Crystal; Space group; Case; Method; Length of the defect's N-Ge bond [Å]
cubic Y2O3; Ia-3; Ge on Y's site next to N on O's site, charge -2, C1 symmetry; RPBE at r²SCAN's lattice; 1.882